According to PBEsol+DMFT, a Ni atom occupying a Pt lattice site in Y2PtSi3 in P6/mmm, hexagonal (1 in every 4 substituted) has a largest lasting moment of a d shell in the paramagnet of 0.034 μB and a largest instantaneous moment of a d shell of 0.970 μB.
At the PBEsol+DMFT level, V3Ag2SbS6 in P-62m, hexagonal shows a largest lasting moment of a d shell in the paramagnet of 0.279 μB and a largest instantaneous moment of a d shell of 1.821 μB.
At the PBEsol+DMFT level, W substituting for Cr in V4CrMn3 in P4/mmm (1 in 4) shows a largest lasting moment of a d shell in the paramagnet of 0.303 μB and a largest instantaneous moment of a d shell of 1.975 μB.
According to PBEsol+DMFT, ScMnAsO in P4/nmm, tetragonal has a largest lasting moment of a d shell in the paramagnet of 3.118 μB and a largest instantaneous moment of a d shell of 3.385 μB.
According to PBEsol+DMFT, HfFePd6 in P4/mmm, tetragonal has a largest lasting moment of a d shell in the paramagnet of 2.981 μB and a largest instantaneous moment of a d shell of 3.084 μB.
According to PBEsol+DMFT, α-MoB2 in P6/mmm has a largest lasting moment of a d shell in the paramagnet of 0.140 μB and a largest instantaneous moment of a d shell of 1.744 μB.
At the PBEsol+DMFT level, MnCo3Se4 in P-43m shows a largest lasting moment of a d shell in the paramagnet of 1.113 μB and a largest instantaneous moment of a d shell of 2.321 μB.
According to PBEsol+DMFT, Ni8Ga2Sb in C2/m, monoclinic has a largest lasting moment of a d shell in the paramagnet of 0.109 μB, a largest instantaneous moment of a d shell of 0.998 μB and a mass enhancement of the quasiparticles of 1.516.
According to PBEsol+DMFT, neutral Al on the Ge site in Co2AlGe in Fm-3m, cubic (32-atom host supercell) has a largest lasting moment of a d shell in the paramagnet of 0.324 μB and a largest instantaneous moment of a d shell of 1.344 μB.
According to PBEsol+DMFT, the (100) surface plane of CoPtNi2 in I4/mmm, tetragonal (slab thickness = 7.2 Å) has a largest lasting moment of a d shell in the paramagnet of 1.834 μB and a largest instantaneous moment of a d shell of 1.955 μB.
At the PBEsol+DMFT level, a two-dimensional structure of TiF (titanium monofluoride) in R-3m, rhombohedral (4-layer) shows a largest lasting moment of a d shell in the paramagnet of 0.094 μB, a largest instantaneous moment of a d shell of 1.554 μB and a mass enhancement of the quasiparticles of 1.246.
At the PBEsol+DMFT level, the (100) surface plane of Mn2Pd6Ag in C2/m, monoclinic (slab thickness = 8.2 Å) (remark: not the ground state) shows a largest lasting moment of a d shell in the paramagnet of 4.276 μB and a largest instantaneous moment of a d shell of 4.332 μB.
According to PBEsol+DMFT, a Cd atom occupying an Al lattice site in MnCo2Al in P4/mmm, tetragonal (1 in every 8 substituted) has a largest lasting moment of a d shell in the paramagnet of 3.264 μB and a largest instantaneous moment of a d shell of 3.479 μB.
At the PBEsol+DMFT level, Zr2Nb3Fe in R-3m shows a largest lasting moment of a d shell in the paramagnet of 0.141 μB, a largest instantaneous moment of a d shell of 1.829 μB and a mass enhancement of the quasiparticles of 1.130.
At the PBEsol+DMFT level, the (010) surface of Co2Pt6Ni in Fmmm (11.2 Å film) shows a largest lasting moment of a d shell in the paramagnet of 1.632 μB and a largest instantaneous moment of a d shell of 1.946 μB.
At the PBEsol+DMFT level, Mg2CoSn in P6_3/mmc, hexagonal shows a largest lasting moment of a d shell in the paramagnet of 0.202 μB, a largest instantaneous moment of a d shell of 1.323 μB and a mass enhancement of the quasiparticles of 1.373.
At the PBEsol+DMFT level, a Sb atom occupying a Se lattice site (5-fold site) in La4MnOSe6 in P6_3mc, hexagonal (1 in every 12 substituted) shows a largest lasting moment of a d shell in the paramagnet of 4.724 μB and a largest instantaneous moment of a d shell of 4.755 μB.
At the PBEsol+DMFT level, a vanadium atom occupying a Mn lattice site in Ti2MnFePt2Ga2 in P-4m2, tetragonal (1 in every 4 substituted) shows a largest lasting moment of a d shell in the paramagnet of 1.817 μB and a largest instantaneous moment of a d shell of 2.452 μB.
According to PBEsol+DMFT, the (010) surface plane of MnOF2 in P2_1/c, monoclinic (slab thickness = 7.4 Å) has a largest lasting moment of a d shell in the paramagnet of 4.692 μB and a largest instantaneous moment of a d shell of 4.729 μB.
At the PBEsol+DMFT level, Mn3CuFe2Ge6 in C2/m, monoclinic shows a largest lasting moment of a d shell in the paramagnet of 2.216 μB and a largest instantaneous moment of a d shell of 2.731 μB.
At the PBEsol+DMFT level, V substituting for Hf in Hf2MoO6 in C2/m (25% V) shows a largest lasting moment of a d shell in the paramagnet of 1.932 μB and a largest instantaneous moment of a d shell of 2.170 μB.
According to PBEsol+DMFT, Fe2Si (diiron silicide) in P-3m1, trigonal has a largest lasting moment of a d shell in the paramagnet of 2.300 μB and a largest instantaneous moment of a d shell of 2.572 μB.
At the PBEsol+DMFT level, the (110) surface plane of Sc2CrF8 in C2/m, monoclinic (slab thickness = 15.3 Å) shows a largest lasting moment of a d shell in the paramagnet of 3.935 μB and a largest instantaneous moment of a d shell of 3.961 μB.
At the PBEsol+DMFT level, a Hf atom occupying a Ti lattice site (14-fold site) in Ti2Fe4AlGa in Pmma, orthorhombic (Hf doping level: 25%) (remark: doubtful: the result may owe much to the strain of another method's geometry) shows a largest lasting moment of a d shell in the paramagnet of 0.742 μB and a largest instantaneous moment of a d shell of 1.900 μB.